When CsCl-type TaRu is calculated with DFT (r2SCAN), the reflectivity at 589 nm is 43.33 %, the index of refraction n for 589 nm light is 3.776, the extinction coefficient at 589 nm is 1.960 and the index of refraction n for 193 nm light is 1.458.
When BaYbCu₂Se₂F₂ (P4mm) (fixed BaEuCu₂Se₂F₂ cell) is calculated with DFT (PBEsol), the reflectivity at 589 nm is 24.35 %, the index of refraction n for 589 nm light is 2.922, the extinction coefficient at 589 nm is 0.261, the index of refraction n for 193 nm light is 1.904 and the extinction coefficient at 193 nm is 2.129.